At the PBE0 level, anatase TiO$_{2}$ (at 4.5 GPa) shows a computed band gap of 4.31 eV. Experimentally, TiO2 (anatase, I41/amd) at ambient pressure has a band gap of 3.2 eV (bulk).
At the DFT-LDA level, 1T-PtSe$_{2}$ (+0.75% shear strain between [1-100] and [0001]) shows a density of states within about 0.2 eV of the Fermi level of 0.260 states/eV per atom.